DFT results

Crystal, Space group, Case, Functional, Remark, Result
intermetallic Ni2CuSn, I4/mmm, -, PBEsol, -, elastic modulus C13 163.2 GPa; elastic modulus C33 201.1 GPa; elastic modulus C44 91.02 GPa; Poisson's ratio ν_H in the Hill approximation 0.361; longitudinal sound velocity v_l (polycrystalline) 5.017 km s⁻¹; transverse sound velocity v_t of the polycrystalline aggregate 2.342 km s⁻¹
antiperovskite Sr3PbO, Pm-3m, biaxially strained by +2% in the (110) plane, PBEsol+D3(BJ), -, lowest Γ-point phonon frequency excluding acoustic modes (imaginary reported as negative) 65.27 1/cm
VPt2Ag, P4/mmm, -, HISS, -, lowest Γ-point phonon frequency excluding acoustic modes (imaginary reported as negative) 79.08 1/cm
cesium yttrium selenide CsYSe2, R3m, -, r2SCAN, doubtful, harmonic average of the effective mass of holes over crystal directions 0.574 m0
ordered MgS0.2Se0.8, I4/mmm, biaxially strained by +1.5% in the (001) plane, PET-OMat-S (machine-learned potential), -, mean atomic volume 20.7 Å3/atom
PtLiAgSb, F-43m, -, SevenNet-0 (machine-learned potential), -, enthalpy of formation -0.39 eV per atom
gold silver silicide Au5AgSi, P4/mmm, -, r2SCAN, -, enthalpy of formation -0.04 eV per atom
intermetallic Rh3In4, R-3m, -, r2SCAN, -, "near-Fermi-level density of states (DOS, window half-width ≈ 0.2 eV) 0.481 states/eV per atom"